compound & space group & system & functional & magnetic moment per atom [μB per atom] \\
\hline
ZnNi$_{2}$O$_{4}$ (zinc nickel oxide) & No. 88 & - & DFT (PBEsol) & 0.28 \\
HfVN$_{2}$ (hafnium vanadium nitride) & No. 123 & spins ferromagnetic & DFT-LDA & 0.00 \\